corundum-type indium(III) sulfide, [11-20]–[1-100] shear strain: +1.8%
functional: GLLB-SC
electron effective mass: 0.11 m_e